O-covered Ir(111) (0.25 ML, fcc sites, 2×2), Nb atom (in Cl4Nb; bonded to 4 Cl, and to O and 2 Ir of the surface) of reacted NbCl5 (split into Cl4Nb (on Ir and O) and Cl (on Ir)), 0.98 nm⁻² coverage; PBEsol ΔSCF on r2SCAN+rVV10 geometries (remark: not checked against measurements; other products may be lower; less sure for a transition metal in a compound); shift in Nb 3d5/2 core ionisation energy (binding energy plus adsorbate-free surface work function) relative to niobium attached to 5 Cl in NbCl₅ gas -3.72 eV